[harmonic transition-state theory on r²SCAN+rVV10//rev-vdW-DF2] N2O* → NO* + N* on Mo(110) precovered with 4.5 N(CH3)2/nm², A = 1.12 nm² (remark: the same calculation in rev-vdW-DF2 missed its lab check on clean surfaces' barriers; the layer rearranges into a higher form than its reference, and a lower one may exist; no saddle, as the path falls straight to the products): 300 °C reverse rate constant per site at unit coverages, log10(k/s⁻¹) = -11.7